DFT results

At the HSE level, N substituting for Se in rock-salt SnSe (Fm-3m) (1 in 16) shows a computed HOMO-LUMO gap of 0.000 eV. According to r²SCAN, neutral v_O in Mn₇CdO₁₂ (Im3̄, no. 204) (40-atom cell, chemical potentials of the pure elements) has a ΔEf of 4.18 eV. At the GGA-PBEsol level, In_Ge in LuCo₂Ge₂ (I4/mmm, no. 139) (1 out of 10) shows an average DOS within approximately ±0.4 eV of the Fermi level of 0.647 states/eV per atom. According to GGA-PBEsol, a (100) film of YMnFeGe₂ (~8 Å thick, outermost Mn replaced by Cr) has a net spin moment of 0.72 μB per atom. At the r²SCAN level, Y₂AlCo₂Ir (C2/m, no. 12) shows an average distance from Co to its 12 nearest neighbors of 2.824 angstrom and an average distance from Ir to its 12 nearest neighbors of 2.827 angstrom. According to GGA-PBEsol, Zn substituting for Fe (site 2 of 3) in Fe6Co3PtNi2 (P4/mmm) (16.7% Zn) has an average DOS within approximately ±0.4 eV of the Fermi level of 0.960 states/eV per atom, a degree of spin polarisation around EF of -65.43 %, a total magnetic moment per cell of 20.2 μB and a largest local magnetic moment (spin contribution) of 2.874 μB. According to GGA-PBEsol, the (11-20) surface of LuCuSi (P63/mmc) (6.1 Å film) has an average DOS within approximately ±0.2 eV of the Fermi level of 0.860 states/eV per atom. According to HSE, Sn_Al in SrAlSi₂ (P3̄m1, no. 164) (dopant: Sn, 5.56%) has an average DOS within approximately ±0.4 eV of the Fermi level of 0.122 states/eV per atom. According to r²SCAN, Nb_Cu in 3R delafossite YCuO₂ (dopant: Nb, 14.3%) has a total magnetic moment per cell of 2 μB. According to r²SCAN, neutral v_Pb (site 2 of 3) in Pb₅SnTe₆ (P2/m, no. 10) (24-atom cell, chemical potentials of the pure elements) has a ΔEf of 1.99 eV. At the GGA-PBEsol level, YFeGe (I4/mmm, no. 139) shows a wavenumber of the lowest-lying optical phonon at the Brillouin zone centre (negative if imaginary) of 121.1 cm-1. At the MS0 level, neutral v_Mg in MgCoF₅ (C2/c, no. 15) (supercell of 28 atoms) (remark: not the ground state; doubtful: the moment doesn't fit the electron count, so bands are partly filled on this k-mesh) shows a computed widest band gap in the vicinity of the Fermi level of 0.341 eV and a computed HOMO-LUMO gap of 0.000 eV. According to r²SCAN, B_Ga (site 1 of 2) in ZnGa₄GeN₆ (Cm, no. 8) (1 out of 12) has a substitution energy of 0.85 eV. According to HSE, neutral Al_Ti in Hf₄Ti₂Al₃C₃ (C2/c, no. 15) (supercell of 24 atoms) has an average DOS within approximately ±0.4 eV of the Fermi level of 0.292 states/eV per atom. According to vdW-DF2, a neutral S vacancy (site 8 of 8) in a sheet of HfZr2TiS8 (36-atom cell) (remark: doubtful) has a work function Φ of 5.47 eV. At the vdW-DF-cx level, a (010)-oriented VPd₅ surface (Cmmm, no. 65) (22.8 Å thin film) shows an average DOS within approximately ±0.2 eV of the Fermi level of 1.001 states/eV per atom, a degree of spin polarisation around EF of 42.21 % and a largest local magnetic moment (spin contribution) of 0.953 μB. According to HISS, a (100)-oriented ordered Mg₀.₇₅Zn₀.₂₅O surface (P4/nmm, no. 129) (6.0 Å thin film) has a computed direct gap Eg,dir of 3.531 eV. At the optB88-vdW level, a (111)-oriented Rb₂WBr₆ surface (Fm3̄m, no. 225) (11.9 Å thin film) (remark: doubtful: it includes the strain energy of another functional's geometry) shows a surface formation energy of 0.21 J m-2. At the rev-vdW-DF2 level, Pd substituting for Ti in geikielite (MgTiO3) (R-3) (1 in 8) (remark: doubtful: it includes the strain energy of another functional's geometry) shows a substitution energy of 8.91 eV. At the r²SCAN level, the (100) surface of Nb2Ir2In (P4/mbm) (11.5 Å film) shows a surface formation energy of 2.36 J m-2. At the GGA-PBEsol level, a (112̄0)-oriented RbTmO₂ surface (R3̄m, no. 166) (3.4 Å thin film) shows a surface formation energy of 0.74 J m-2. According to PET-OMat-S (machine-learned potential), a (112̄0)-oriented Cs₂NaFeH₆ surface (P3̄m1, no. 164) (9.2 Å thin film) has a surface formation energy of 0.20 J m-2. At the r²SCAN level, a neutral Cu interstitial in K2YSbS4 (P2/m) (32-atom cell) shows a greatest distance moved by any host atom of 1.153 angstrom. According to LDA, a sheet of MoTe₂ (P6̄m2, no. 187) (layer count 2) has an ionization energy of 5.14 eV. In the lab, MoTe2 (P63/mmc) shows an ionisation energy of 4.9 eV ((0001) face, photoemission). At the LDA level, TiRuPtAl (P4mm, no. 99) shows an average DOS within approximately ±0.2 eV of the Fermi level of 0.580 states/eV per atom and an average electron speed at the Fermi level of 3.161 10⁵ m/s. At the sX-LDA level, Te_P in a sheet of LiAlP₂S₆ (1 out of 8) shows an ionization energy of 6.24 eV. According to r2SCAN+rVV10, a neutral Mo vacancy (site 3 of 3) in a sheet of NbMo3S8 (36-atom cell) has an average DOS within approximately ±0.4 eV of the Fermi level of 0.372 states/eV per atom. At the r²SCAN level, Rh_Co in CoPdP (P4/nmm, no. 129) (1 out of 8) shows an average DOS within approximately ±0.4 eV of the Fermi level of 0.276 states/eV per atom. At the HISS level, a (010)-oriented Pt₄Pd₃ surface (Immm, no. 71) (7.8 Å thin film) shows a work function Φ of 5.55 eV. At the GGA-PBEsol level, neutral v_P in In₂Al₂N₃P (Pm, no. 6) (32-atom cell, chemical potentials of the pure elements) shows a ΔEf of -1.04 eV. At the GGA-PBEsol level, W3CrB4 (Imm2) shows an average DOS within approximately ±0.2 eV of the Fermi level of 0.434 states/eV per atom. At the GGA-PBEsol level, the (10-10) surface of YSc3Ni4 (R-3m) (6.4 Å film) shows a surface formation energy of 1.64 J m-2.